First-principles data

Compound  Symmetry  Functional  Energy of formation [eV/atom]
YSb3Te7Se2  C2221  DFT (r2SCAN)  -0.41
BeLiP  #160  r2SCAN+rVV10  -0.59